We ran DFT-LDA on CoNiZr<sub>4</sub> (No. 97) (remark: doubtful: it includes the strain energy of another functional's geometry) and found that its formation energy referenced to the I4/mcm phases of Zr<sub>2</sub>Co and Zr<sub>2</sub>Ni is -1.496 meV per atom.